Calculated properties

Compound & Space group & Case & Functional & Remark & Result & experiment \\
\hline
Al$_2$Ni$_5$ & R$\bar{3}$m & - & SevenNet-0 (machine-learned potential) & - & elastic constant C11 285.5 GPa; elastic constant C12 134.4 GPa; elastic constant C13 95.39 GPa; elastic constant C33 334.1 GPa; elastic constant C44 40.24 GPa & - \\
HfFe$_4$Si$_3$ & P4/mmm & ε$_{biax}$ = -1% in the (001) plane & MS-PBEl & - & energy relative to the unstrained cell 3.804 meV/atom; mean in-plane stress, positive in tension -5.203 GPa & - \\
ZnHf$_5$ & P$\bar{6}$2m & - & hybrid DFT (HSE06) & - & energy of formation 0.03 eV per atom & - \\
CdMg$_2$Se$_3$ & Cmc2$_1$ & - & hybrid DFT (HSE06) & - & theoretical band gap 2.94 eV & - \\
ordered Ge$_{0.75}$Sn$_{0.25}$Te & R$\bar{3}$m & - & BEEF-vdW & doubtful: it includes the strain energy of another functional's geometry & energy of formation -0.10 eV per atom & - \\
PdRaCl$_6$ & R$\bar{3}$m & - & HLE17 & - & hole mass (harmonic mean over directions) 2.030 m_e & - \\
ordered Sn$_{0.25}$Si$_{0.75}$ & C2/m & - & DFT (r2SCAN) & without LO-TO splitting & top optical phonon 504 cm⁻¹ & - \\
ZnS & P6$_3$mc & [1$\bar{1}$00] axis strained uniaxially by +0.5% & CAM-B3LYP & - & theoretical smallest direct gap 5.978 eV & unstrained ZnS (zinc blende, F-43m): band gap 3.68 eV (direct, bulk) \\
GaLuRb$_2$BrCl$_5$ & P1 & - & DFT-PBEsol & - & mean distance from Cl to its 2 nearest neighbours 2.741 Å & - \\
CrV$_2$Nb$_3$ & Cmmm & - & DFT (r2SCAN) & without LO-TO splitting & top optical phonon 266 cm⁻¹ & - \\
HfZnO$_3$ & R3c & - & DFT-PBEsol & - & volume 11.5 Å³ per atom & - \\
ordered Hf$_{0.5}$Zr$_{0.5}$S$_2$ & P$\bar{3}$m1 & ε$_{biax}$ = +0.75% in the (0001) plane & MACE-MPA-0+D3(BJ) (machine-learned potential) & - & volume 22.1 Å³ per atom & - \\
ZnCd$_2$Mg$_3$Te$_6$ & P$\bar{4}$m2 & - & DFT-PBEsol & - & lowest optical phonon at the zone centre (negative if imaginary) 26.77 cm⁻¹; mean electronic relative permittivity 7.043; mean lattice thermal conductivity at 300 K 4.186 W/(m K); lattice thermal conductivity across the c axis at 300 K 4.714 W/(m K); lattice thermal conductivity along the c axis at 300 K 3.130 W/(m K); mean lattice thermal conductivity at 300 K with a single isotope of each element 4.270 W/(m K) & - \\
Al$_2$SrS$_4$ & I422 & ε$_{biax}$ = -1.6% in the (110) plane & PET-OMat-S (machine-learned potential) & - & lowest optical phonon at the zone centre (negative if imaginary) 54.89 cm⁻¹ & - \\
BaPdGaSi2 & I4mm & - & rev-vdW-DF2 & - & energy of formation -0.49 eV per atom & - \\
PtNdMgGe$_2$ & I$\bar{4}$m2 & - & hybrid DFT (HSE06) & - & theoretical band gap 0.00 eV & - \\
AlAg$_4$ & I4/m & - & DFT-PBEsol & - & energy of formation -0.07 eV per atom & - \\
CdSiP$_2$ & I$\bar{4}$2d & ε$_{biax}$ = +1% in the (100) plane & r2SCAN0 & - & theoretical band gap 2.87 eV & CdSiP2 (chalcopyrite, I-42d): band gap 2.21 eV (300 K, pseudodirect, undoped) \\
Rh & P6$_3$/mmc & - & r2SCAN+rVV10 & doubtful & density of states within about 0.2 eV of the Fermi level 1.403 states/eV per atom & - \\
HP-Bi$_2$O$_3$ & - & ε$_{biax}$ = -0.8% in the (10$\bar{1}$0) plane & DFT-PBEsol & - & lowest optical phonon at the zone centre (negative if imaginary) 41.59 cm⁻¹; mean electronic relative permittivity 7.881; long-wavelength refractive index (mean over directions) 2.807 & unstrained Bi2O3 (α (bismite), P21/c): refractive index 2.42 (at 589 nm) \\
Ga$_5$InSb$_6$ & R3 & ε$_{biax}$ = +1% in the (0001) plane & DFT (LDA) & - & volume 29.2 Å³ per atom & - \\
Ru$_2$MgB$_2$ & P4/mbm & - & hybrid DFT (HSE06) & - & energy of formation -0.36 eV per atom & - \\
Li$_2$KRbS$_2$ & P4mm & - & PBEsol+D3 & - & theoretical band gap 2.76 eV & - \\
ScAsO$_4$ & P2/c & - & vdW-DF & - & hole mass (harmonic mean over directions) 2.843 m_e & - \\
Ir2CuAl & Fm-3m & - & PET-OMat-S (machine-learned potential) & - & shear modulus (Hill average) 91.66 GPa; Young's modulus (Hill average) 242.1 GPa; elastic constant C11 375.3 GPa; elastic constant C12 108.8 GPa; elastic constant C13 190.0 GPa; elastic constant C33 295.9 GPa & - \\
Zr$_3$La$_6$O$_2$ & I4/mmm & - & DFT-PBEsol & - & volume 26.8 Å³ per atom & - \\
RhZnScO$_4$ & Imma & - & hybrid DFT (HSE06) & - & lattice constant a 6.104 Å; lattice constant b 6.153 Å; lattice constant c 8.436 Å; density 5.813 g/cm³; mean distance to the nearest neighbour 2.009 Å; mean distance from Sc to its 6 nearest neighbours 2.092 Å & - \\
K2LiScI2Br4 & I4/m & +1.5% biaxial strain in the (110) plane, other dimensions held & DFT (LDA) & - & theoretical band gap 2.71 eV & - \\
PBiO$_5$ & C2/c & - & DFT-PBEsol & - & energy of formation -1.51 eV per atom & - \\
Bi$_2$Eu$_3$ & P$\bar{3}$m1 & - & hybrid DFT (HSE06) & - & lowest optical phonon at the zone centre (negative if imaginary) 51.35 cm⁻¹ & - \\
Al$_4$FeMn$_3$ & P4/mmm & ε$_{biax}$ = +1.5% in the (110) plane & DFT-PBEsol & - & volume 12.4 Å³ per atom & - \\
ordered In$_{0.75}$Al$_{0.25}$Sb & Pm & - & HISS & - & theoretical smallest direct gap 1.157 eV & - \\